## SrLa2SnO6 (R-3), -1.5% uniaxial strain along [11-20]
WC results
cell volume per atom: 15.6 Å^3/atom

## Al<sub>3</sub>BN<sub>3</sub>P (P3m1)
LDA (VWN) results
computed E<sub>gap</sub>: 1.51 eV

## Al2B6N5P3 (P3m1)
MS2 results
directional harmonic mean hole mass ⟨1/m<sub>h</sub>*⟩⁻¹: 0.404 m₀

## Pd<sub>5</sub>Hf (Cmmm), lattice fixed to that of TiPd<sub>5</sub>
r2SCAN results
computed E<sub>gap</sub>: 0.00 eV

## Sr4SnGeO8 (C2/m)
r2SCAN results
remark: without LO-TO splitting
maximum zone-center phonon frequency (no LO-TO splitting): 787 cm-1

## AlB<sub>5</sub>Sb<sub>5</sub>As (Pm)
PBEsol results
bulk modulus B: 96 GPa

## Zn<sub>3</sub>SSe<sub>2</sub> (I-4m2), biaxially strained by +2.4% in the (001) plane
r2SCAN results
cell volume per atom: 22.0 Å^3/atom

## Ga<sub>5</sub>PAs<sub>2</sub>Sb<sub>2</sub> (Imm2)
HSE12s results
longitudinal wave velocity of the polycrystalline aggregate: 4.926 km s⁻¹
isotropic aggregate V<sub>S</sub>: 2.915 km s⁻¹
Debye temperature derived from elastic moduli: 330.4 K

## GaZr<sub>3</sub>N (Cmcm)
HSE06 results
computed E<sub>gap</sub>: 0.00 eV

## GaLu<sub>2</sub> (I4/mmm)
r2SCAN results
E<sub>f</sub>: -0.43 eV/atom

## SnGe<sub>6</sub>Si (P3m1)
PET-MAD-S 1.6 (machine-learned potential) results
remark: without LO-TO splitting
maximum zone-center phonon frequency (no LO-TO splitting): 365 cm-1

## BiMg<sub>2</sub>K<sub>3</sub>O<sub>6</sub> (C2/m)
r2SCAN results
E<sub>f</sub>: -1.93 eV/atom

## RuBa<sub>2</sub>LiO<sub>6</sub> (Fm-3m)
PBEsol results
bulk modulus B: 97 GPa

## Na2Bi2O2SSe (P4mm)
r²SCAN+D3(BJ) results
density ρ: 6.705 g/cc
average nearest-neighbour interatomic distance: 2.523 Å
a: 4.017 Å
unit-cell edge length c: 9.314 Å
mean bond length between the Na site and its 8 nearest neighbours: 2.790 Å

## Al<sub>2</sub>GaScN<sub>4</sub> (Pm), under 4 GPa
r2SCAN results
cell volume per atom: 11.4 Å^3/atom

## CdMg<sub>3</sub>O<sub>4</sub> (Pmm2)
sX-LDA results
computed lowest direct bandgap: 3.465 eV

## GaLi<sub>2</sub>BTe<sub>4</sub> (I-4)
SCAN+rVV10 results
conduction-band effective mass: 0.55 m₀

## SnMg<sub>2</sub>SiN<sub>4</sub> (I-42m)
PET-OMAD-S (machine-learned potential) results
softest optical mode frequency at q = 0 (negative if unstable): 205.8 cm-1
Tr(κ<sub>L</sub>)/3 at 300 K: 45.09 W/(m K)
phonon thermal conductivity κ<sub>ph</sub> in the plane normal to c at 300 K: 48.94 W/(m K)
c-axis lattice thermal conductivity at 300 K: 37.38 W/(m K)
isotopically pure lattice thermal conductivity κ<sub>pure</sub> at 300 K, averaged over x, y and z: 50.26 W/(m K)

## orthorhombic perovskite InBiO<sub>3</sub> (Pna2<sub>1</sub>), biaxially strained by +0.5% in the (010) plane
PBEsol results
remark: without LO-TO splitting
maximum zone-center phonon frequency (no LO-TO splitting): 566 cm-1

## SrCP<sub>2</sub> (R-3m)
PBEsol results
computed E<sub>gap</sub>: 0.79 eV

## GaNi<sub>4</sub>Nb (C2/m)
SevenNet-0 (machine-learned potential) results
softest optical mode frequency at q = 0 (negative if unstable): 102.1 cm-1

## brookite (TiO<sub>2</sub>)
M05-2X results
computed E<sub>gap</sub>: 7.36 eV
measured: band gap 3.0 eV (brookite)

## W<sub>3</sub>Nb<sub>2</sub>Ta (P4/mmm)
r2SCAN results
density of electronic states g(E) within roughly 0.2 eV on either side of the Fermi level: 0.710 states/eV per atom
free-carrier plasma energy averaged over all directions: 7.845 eV
ω<sub>p</sub> (basal plane): 8.045 eV
ω<sub>p</sub> ∥ c: 7.430 eV
ρ<sub>0λ</sub> averaged over transport directions: 6.996 10⁻¹⁶ Ω m²
resistivity–mean free path product in the basal plane: 6.659 10⁻¹⁶ Ω m²

## Hf<sub>2</sub>Si (P6<sub>3</sub>/mmc)
HSE06 results
density of electronic states g(E) within roughly 0.2 eV on either side of the Fermi level: 0.249 states/eV per atom